DFT results

crystal; space group; system; theory; largest lasting magnetic moment of any d shell in the paramagnetic regime [μ_B]; highest instantaneous on-site magnetic moment of the d electrons [μ_B]
Cr4InGeC2; #187; -; PBEsol+DMFT; 0.485; 1.998
H4CoO2Br2; #12; iodine incorporated on the bromine sublattice (I_Br), on 1 of 6 sublattice sites; PBEsol+DMFT; 2.858; 2.884